We ran ωB97M-V/C-PCM//B3LYP-D4 on the aqueous cleavage of the Si-N bond of Si(NH2)3-NH2 (a cluster model of silicon nitride) by water (2 further explicit waters, in pure water, associative path) (remark: this method missed its lab check) and found that its G_rel of the reactant complex (RC) at 25 °C, with the infinitely separated reactants set to zero is 22.2 kJ/mol, its relative Gibbs energy of TS1 (Si-O formation, 25 °C, separated reactants taken as zero) is 82.2 kJ/mol, its relative Gibbs energy of the intermediate adduct (25 °C, separated reactants taken as zero) is 5.9 kJ/mol, its ΔG_TS2 relative to the free reactants (Si-N breaking, T = 25 °C) is 4.3 kJ/mol and its G(product complex) − G(separated reactants) at 25 °C is -28.3 kJ/mol.

When an O atom (bonded to 4 In; 3.75 Å from the defect) at interstitial H (charge +1; as a hydroxyl; nearest metals In at 2.5 Å, In at 2.6 Å, In at 2.7 Å, In at 2.8 Å and In at 2.9 Å) in In2O3 in the amorphous state is calculated with HSE06 on r2SCAN geometries (remark: such values missed their lab check; a learned potential made the glass), the ¹⁷O quadrupolar coupling constant C_Q is 3.57 MHz.

We ran LDA on r2SCAN+rVV10 geometries on a (001)-oriented tetragonal PbZr0.5Ti0.5O3 film (P4mm) sandwiched between shorted oxygen-terminated IrO2(101) electrodes (11 cation planes thick, ending in (Zr,Ti)O2, ordered alloy, rutile IrO2 strained to fit the film, abrupt single-domain model) (remark: not checked against measurements; the electrode is strained by up to 5.9%; an electrode reconstructed) and found that its electric field across the film thickness (negative when opposing the polarisation) is -5.0 MV/cm.

When aqueous [Hf(C6H5O3)(OH)3(H2O)2] (pentagonal bipyramidal, singlet, ligand bound by 1 carbonyl O and 1 phenolic O; ligand, in any protonation state: maltolate) is calculated with B3LYP-D4/C-PCM with 12 explicit outer waters, the average bond distance between Hf and the ligand's phenolic O is 2.214 Å, the average Hf–O_carbonyl distance is 2.246 Å, the mean Hf–O(hydroxido) bond length is 2.094 Å, the mean Hf–O(aqua) distance is 2.279 Å, the total number of HBs donated to the outer solvating waters is 5 and the no. of H-bonds accepted from outer H₂O is 8.

We ran transition-state theory on r2SCAN+rVV10 on the reaction Zn-O-H* + GaMe3 → Zn-O-GaMe2* + CH4 (next cycle's ligand exchange; following O-H* + ZnMe2 → O-ZnMe* + CH4 and then O-ZnMe* + H2O → O-Zn(OH)* + CH4; the grafted Zn is bonded to one O and one OH of the surface) on α-cristobalite SiO2(101) with 4.9 single silanols per nm² (1.63 nm² cell) (remark: this method missed its lab check on barriers; a higher saddle may lie on the way; a lower path may exist) and found that its log10 reaction rate (s⁻¹ per free site, from the gas, 1 Torr, 200 °C) is 0.7, its log10 reaction rate (s⁻¹ per free site, from the gas, 1 Torr, 300 °C) is 0.7, its log10 reaction rate (s⁻¹ per free site, from the gas, 1 Torr, 400 °C) is 0.6, its log10 of the rate constant (s⁻¹) for reaction from the adsorbed state at 100 °C is -1.3, its log10 of the rate constant (s⁻¹) for reaction from the adsorbed state at 200 °C is 1.6 and its log10 of the rate constant (s⁻¹) for reaction from the adsorbed state at 300 °C is 3.4.

We ran RPBE//rev-vdW-DF2 on the Si3H8* → SiH3SiH2SiH2* + H* step on Si-terminated t-MoSi2(112) at a (CH3)3CN precoverage of 2.4 nm⁻² (1.65 nm² cell) (remark: the reactant is unbound in this method, so this means little) and found that its intrinsic activation energy of the surface step, from the adsorbed reactant is 1.40 eV.

We ran rev-vdW-DF2 on the band of the bend of NH bonded to C and Si (mixed with the antisymmetric deformation of CH3 bonded to C; the higher in wavenumber of 2 such; one mode per cell) at the reacting site before the step O-SiH2(NHtBu)* + H2O → O-SiH2(OH)* + tBuNH2 (earlier: SiH2(NHtBu)2 binds at O-H and loses NHtBu as tBuNH2) on a-InGaZnO4 with 6.9 surface OH sites per nm² (1.2 nm² cell) (remark: such values missed their lab check in r2SCAN+rVV10; one small patch, and a learned potential made the glass) and found that its ω_harm is 1396 cm^-1.

When AlH(CH3)2 + BBr3 → AlH(CH3)Br + BBr2CH3 (gas-phase ligand exchange) is calculated with PW6B95-D3(BJ)//ωB97X-D3(BJ) (remark: not checked against measurements), the ΔH‡(298 K) relative to separated reactants on the singlet surface is -0.8 kJ/mol.